{"formula": "HoMn2Si2", "sg": "I4/mmm", "xc": "PBEsol+SOC", "N(E) within ~0.2 eV of EF [states/eV per atom]": 1.074, "maximum local spin moment [μB]": 3.492, "maximum magnitude of the site-projected orbital moment [μB]": 3.512}
{"formula": "CoRh2Te4", "case": "(001)-cut slab, film thickness ~12 Å, plane indexed on the ordered lattice, Se replacing the outermost Te atoms", "xc": "PBEsol", "N(E) within ~0.2 eV of EF [states/eV per atom]": 0.756}
{"formula": "HfAuIn (110)", "sg": "I4/mmm", "case": "7.2 Å thick", "xc": "r2SCAN+SOC", "N(E) within ~0.2 eV of EF [states/eV per atom]": 0.483}
{"formula": "NbW2Mo4", "sg": "Fmmm", "xc": "LDA", "N(E) within ~0.2 eV of EF [states/eV per atom]": 0.485}
{"formula": "Ti2Rh3", "case": "(001)-cut slab, thickness of about 8 Å, with substitution of the outermost Rh by Ni", "xc": "r2SCAN+SOC", "N(E) within ~0.2 eV of EF [states/eV per atom]": 1.176}
{"formula": "Sc2InS (11-20)", "sg": "R3m", "case": "7.0 Å thick", "xc": "r2SCAN+SOC", "N(E) within ~0.2 eV of EF [states/eV per atom]": 0.765}
{"formula": "Pd3S2 (10-11)", "sg": "R32", "case": "8.7 Å thick", "xc": "LDA", "N(E) within ~0.2 eV of EF [states/eV per atom]": 0.451}
{"formula": "CaLaCo4Ge4 (101)", "sg": "P4/mmm", "case": "7.4 Å thick", "xc": "r2SCAN+rVV10", "N(E) within ~0.2 eV of EF [states/eV per atom]": 0.592}
{"formula": "Pd2Te", "case": "(001)-cut slab, thickness of about 12 Å, with substitution of the outermost Pd by Ni", "xc": "r2SCAN", "N(E) within ~0.2 eV of EF [states/eV per atom]": 0.640}
{"formula": "Au7Ag5", "sg": "C2/m", "case": "(010) surface, 13.0 Å film", "xc": "r2SCAN", "N(E) within ~0.2 eV of EF [states/eV per atom]": 0.262}
{"formula": "PtSeTe (010)", "sg": "P21/m", "case": "5.9 Å thick", "xc": "PBEsol", "N(E) within ~0.2 eV of EF [states/eV per atom]": 0.453}
{"formula": "WCo2Pt (100)", "sg": "I-4m2", "case": "9.1 Å thick", "xc": "PBEsol", "N(E) within ~0.2 eV of EF [states/eV per atom]": 1.167, "spin polarization ratio near the Fermi energy [%]": -36.88, "maximum local spin moment [μB]": 1.290}
{"formula": "NiCuAl3", "case": "(11-20) film, about 8 Å thick", "xc": "vdW-DF2", "N(E) within ~0.2 eV of EF [states/eV per atom]": 0.484}
{"formula": "MgRhPdZn", "sg": "F-43m", "xc": "PBEsol", "N(E) within ~0.2 eV of EF [states/eV per atom]": 0.304, "average electron speed at the Fermi level [10⁵ m/s]": 6.652, "Hill-averaged shear modulus GH [GPa]": 68.55, "Young's modulus (Voigt–Reuss–Hill average) [GPa]": 178.4, "single-crystal elastic constant C11 [GPa]": 210.0, "single-crystal elastic constant C12 [GPa]": 119.2}
{"formula": "GaB2As2Sb", "sg": "Imm2", "xc": "r2SCAN-L", "N(E) within ~0.2 eV of EF [states/eV per atom]": 0.064}
{"formula": "Y4ZnAl", "case": "(101)-cut slab, thickness of about 10 Å, with substitution of the outermost Y by Lu", "xc": "WC", "N(E) within ~0.2 eV of EF [states/eV per atom]": 1.094}
{"formula": "AuAgBiSe3 (010)", "sg": "P21/m", "case": "6.1 Å thick", "xc": "PBEsol", "N(E) within ~0.2 eV of EF [states/eV per atom]": 0.196}
{"formula": "Mg5TiIr6", "case": "(001)-cut slab, parent-cubic {110} orientation, thickness of about 13 Å, with replacement of the outermost magnesium by indium", "xc": "PBEsol", "N(E) within ~0.2 eV of EF [states/eV per atom]": 0.505}
{"formula": "Np (neptunium)", "sg": "P4/nmm", "case": "(100) face, 6.8 Å thick", "xc": "PBEsol", "N(E) within ~0.2 eV of EF [states/eV per atom]": 3.152}
{"formula": "Bi (bismuth)", "sg": "P63/mmc", "case": "(10-11) face, 7.7 Å thick", "xc": "r2SCAN", "remark": "doubtful", "N(E) within ~0.2 eV of EF [states/eV per atom]": 0.702}
{"formula": "TiAu3Zn2", "sg": "P4/mmm", "xc": "PBEsol", "N(E) within ~0.2 eV of EF [states/eV per atom]": 0.519, "spin polarization ratio near the Fermi energy [%]": -1.84, "maximum local spin moment [μB]": 0.576}
{"formula": "Fe5As (010)", "sg": "Cmmm", "case": "5.9 Å thick", "xc": "r2SCAN+SOC", "N(E) within ~0.2 eV of EF [states/eV per atom]": 0.769, "maximum local spin moment [μB]": 2.915, "maximum magnitude of the site-projected orbital moment [μB]": 0.057}
{"formula": "BaMo3Se3 (0001)", "sg": "P63/m", "case": "11.2 Å thick", "xc": "PBEsol", "N(E) within ~0.2 eV of EF [states/eV per atom]": 0.628}
{"formula": "Au9Sn (010)", "sg": "C2/m", "case": "4.2 Å thick", "xc": "PBEsol", "N(E) within ~0.2 eV of EF [states/eV per atom]": 0.365}
{"formula": "MoAs2 (molybdenum diarsenide)", "sg": "Cmc21", "xc": "MS1", "N(E) within ~0.2 eV of EF [states/eV per atom]": 0.162}
{"formula": "MgNi2In", "sg": "P63/mmc", "case": "(10-10) surface, 11.1 Å film", "xc": "r2SCAN+rVV10", "N(E) within ~0.2 eV of EF [states/eV per atom]": 0.683}
{"formula": "Co2Pd2Ni (110)", "sg": "I4mm", "case": "5.5 Å thick", "xc": "HSE06", "N(E) within ~0.2 eV of EF [states/eV per atom]": 0.233, "spin polarization ratio near the Fermi energy [%]": 6.39, "maximum local spin moment [μB]": 2.327}
{"formula": "Y3Te2Se", "sg": "I4/mmm", "xc": "PBEsol", "N(E) within ~0.2 eV of EF [states/eV per atom]": 0.490}
{"formula": "Ge2SnTe4 (110)", "sg": "C2/m", "case": "11.6 Å thick", "xc": "PBEsol", "N(E) within ~0.2 eV of EF [states/eV per atom]": 0.274}
{"formula": "BaAg5Zn2", "sg": "Immm", "xc": "PBEsol", "N(E) within ~0.2 eV of EF [states/eV per atom]": 0.429, "Hill-averaged shear modulus GH [GPa]": 17.84, "Young's modulus (Voigt–Reuss–Hill average) [GPa]": 49.12, "Poisson's ratio (Hill)": 0.377, "vL (polycrystal) [km/s]": 3.300, "shear sound speed (polycrystalline) [km/s]": 1.467}
{"formula": "Y3Pd2", "sg": "P4/mbm", "case": "(100) surface, 3.8 Å film", "xc": "PBEsol", "N(E) within ~0.2 eV of EF [states/eV per atom]": 1.069}
{"formula": "MgY8S4 (101)", "sg": "I4/m", "case": "7.3 Å thick", "xc": "HSE06", "N(E) within ~0.2 eV of EF [states/eV per atom]": 0.572}